Simulation summary

r2SCAN+D3(BJ)-ATM run on AlO4V (Pnc2), bromine-for-oxygen substitution (next to 2 Al and 1 V), 1 in every 16 substituted finished: net spin moment of the cell = 1 μB
DFT (PBEsol) run on Mo4Pd4TiV3 (I4mm) finished: volume = 14.5 Å³ per atom
hybrid DFT (HSE06) run on Ag7Au2InSn2 (Amm2), neutral tin monovacancy (next to 6 Ag, 2 In and 4 Sn), pure-element reservoirs, 36-atom supercell (remark: doubtful: it includes the strain energy of another functional's geometry) finished: formation energy = -0.98 eV
rVV10 run on orthorhombic As2Si, 2D form, 1-layer-thick film finished: cleavage energy = 0.41 J/m²
r2SCAN+D3(BJ) run on K4N6O12Ru (R-3) finished: calculated widest gap near the Fermi level = 2.768 eV, calculated gap between filled and empty levels = 2.768 eV
HSEsol+SOC run on GeMoRu (P-6m2), (11-20) surface, film 10.5 angstroms in thickness finished: work function = 4.68 eV
r2SCAN+D3(BJ)-ATM run on HfRuSi (Pnma), (100) surface, 12.7 Å film finished: density of states within about 0.2 eV of the Fermi level = 0.604 states/eV per atom
DFT (PBEsol) run on CoGa3Zr2 (P63/mmc), (10-10) surface, film 13.5 angstroms in thickness finished: work function = 3.73 eV
HSEsol run on AsNi2 (Fm-3m), (111) surface, film 15.6 angstroms in thickness (remark: doubtful: it includes the strain energy of another functional's geometry) finished: surface energy = 0.90 J/m²
SevenNet-l3i5 (machine-learned potential) run on Hf2S4Se2Zr, vanadium-for-zirconium substitution in a sheet, 1 in every 4 substituted finished: substitution energy = 2.49 eV
DFT (r2SCAN) run on Co2MoTi3 (P4/mmm) finished: density of states within about 0.4 eV of the Fermi level = 0.876 states/eV per atom
DFT (r2SCAN) run on Al4CuIrNi2 (Pmm2), neutral nickel monovacancy (site 2 of 4), calculated in a cell of 32 atoms finished: mean outward shift of the defect site's first shell of neighbours = -0.063 Å, largest shift of a host atom = 0.078 Å
hybrid DFT (HSE06) run on SSeTeZn3 (Pm), arsenic-for-tellurium substitution (site 1 of 2), 1 in every 4 substituted finished: calculated gap between filled and empty levels = 0.000 eV
rev-vdW-DF2 run on rhombohedral Cl3Cr (R-3), 2D form, 2 monolayers finished: hole mass (harmonic mean over directions) = 2.789 m_e, largest spin moment on one atom = 2.843 μB
HSEsol run on CoNi3Pt3, (010) surface slab, thickness t ≈ 7 Å (ordered-cell indices), Pd substitution at the outermost Pt sites finished: work function = 4.88 eV
PET-OMat-S (machine-learned potential) run on NNi2Si2Sr (I4/mmm) finished: volume = 14.7 Å³ per atom
DFT (r2SCAN) run on GaGeRu4Zn2 (P4/mmm), silicon-for-germanium substitution, 1 in every 4 substituted finished: density of states within about 0.4 eV of the Fermi level = 0.953 states/eV per atom
hybrid DFT (HSE06) run on AgMg4Pd2Rh (R-3m), neutral palladium monovacancy, calculated in a cell of 32 atoms finished: density of states within about 0.4 eV of the Fermi level = 0.328 states/eV per atom
PET-OMAD-S (machine-learned potential) run on GeHf2O8Sn (Cmm2), lead-for-tin substitution, 1 in every 4 substituted finished: substitution energy = 2.83 eV
HISS run on Al2CoCu2 (I4mm), manganese-for-cobalt substitution, 1 in every 5 substituted finished: density of states within about 0.4 eV of the Fermi level = 0.227 states/eV per atom, spin polarisation near the Fermi level = -30.35 %, net spin moment of the cell = 10.48 μB, largest spin moment on one atom = 3.977 μB
DFT (PBEsol) run on Föppl-structure LiO, iron-for-lithium substitution (site 1 of 2), 1 in every 36 substituted finished: net spin moment of the cell = 3 μB, largest spin moment on one atom = 2.680 μB
BEEF-vdW run on Al4ScY5 (P4/mmm) finished: calculated band gap = 0.00 eV
DFT (r2SCAN) run on LaMnP2Ru (I-4m2), neutral native phosphorus interstitial, calculated in a cell of 25 atoms finished: density of states within about 0.4 eV of the Fermi level = 0.577 states/eV per atom
rev-vdW-DF2+U run on O4VW (Pmn21), (010) surface, film 9.4 angstroms in thickness (remark: doubtful: it includes the strain energy of another functional's geometry) finished: surface energy = 1.23 J/m²